Calculated properties

* alpha-Ti [P6₃/mmc]: PET-MAD-S 1.6 (machine-learned potential) lowest ω_opt(Γ) (< 0 if imaginary) 117.8 1/cm